At the PBEsol level, ordered Hf0.5Zr0.5O2 (010) [Pc] (5.2 Å slab) shows a VBM depth below vacuum of 7.34 eV.
According to vdW-DF2, Se incorporated on the Te sublattice (site 1 of 8) in ordered W0.25Mo0.75Te2 [Pm] (1 of 16 replaced) has a DOS within ~0.4 eV of E_F of 0.337 states/eV per atom.
At the PET-OMat-S (machine-learned potential) level, a neutral missing Zn atom in ZnScInO4 [R3m] (pure-element reservoirs, 49-atom supercell) shows a ΔE_f of 5.33 eV.
At the PBE level, AlScO3 [Cm] shows a lattice parameter a of 12.65 angstrom, a unit-cell edge length b of 3.140 angstrom, a cell parameter along the c axis of 5.963 angstrom and an angle β between the conventional lattice vectors a and c of 104.5 degrees.